Calculated properties

Task: estimate the MACE-MPA-0 (machine-learned potential) result for intermetallic CaMnAl6 [P4/mmm, #123] (remark: doubtful: it relaxed to a cell whose proportions differ from the given one's by over 8%).
Answer: formation energy -0.14 eV/atom

Q: What does GGA-PBEsol give for Cs2PdO2 (cesium palladium oxide) [Immm, #71]?
A: The formation energy is -1.00 eV/atom.

Q: What does SCAN give for intermetallic AuPbBi [Fddd, #70] (remark: doubtful: it includes the strain energy of another functional's geometry)?
A: The formation energy is 0.00 eV/atom.

Q: What does PET-OMat-S+D3(BJ) (machine-learned potential) give for LiVPtHg [F-43m]?
A: The formation energy is -0.14 eV/atom.

Task: estimate the OFR2 result for copper monoselenide [C2/m, #12].
Answer: formation energy -0.12 eV/atom
In the lab, CuSe (α, P63/mmc) shows a formation enthalpy of -39.5 kJ/mol (298.15 K, direct synthesis calorimetry).

Q: What does GGA-PBEsol give for VFe4AlSi2 [R-3m] (R-3m order with 50% unlike pairs)?
A: The formation energy is -0.60 eV/atom.

Task: estimate the GGA-PBEsol result for Co6N (cobalt nitride) [P-31m, #162] (spins ferromagnetic).
Answer: formation energy 0.02 eV/atom

Q: What does GGA-PBEsol give for LaSn2NbO6 (lanthanum tin niobium oxide) [R-3, #148]?
A: The formation energy is -2.33 eV/atom.

Task: estimate the r²SCAN result for Mg2Pb5S5Se2 [Cm].
Answer: formation energy -0.90 eV/atom

Task: estimate the GGA-PBEsol result for O2 Sc2 Se1 [P-3m1, #164].
Answer: formation energy -3.02 eV/atom

Q: What does SevenNet-l3i5 (machine-learned potential) give for Ti2Mo [C2/m]?
A: The formation energy is -0.16 eV/atom.

Task: estimate the r²SCAN result for B2 CaCd.
Answer: formation energy -0.38 eV/atom

Task: estimate the SCAN+rVV10 result for ordered SrHf0.5Zr0.5Sb2 [P2/m, #10] (remark: doubtful: it includes the strain energy of another functional's geometry).
Answer: formation energy -0.85 eV/atom

Q: What does vdW-DF2 give for C4N5Se3 [P-1] (remark: doubtful: it includes the strain energy of another functional's geometry)?
A: The formation energy is 0.54 eV/atom.

Q: What does PET-OMat-S (machine-learned potential) give for CsRbCu2SbP [P-3m1]?
A: The formation energy is -0.10 eV/atom.

Task: estimate the r²SCAN result for LaPdAs [P-6m2].
Answer: formation energy -1.40 eV/atom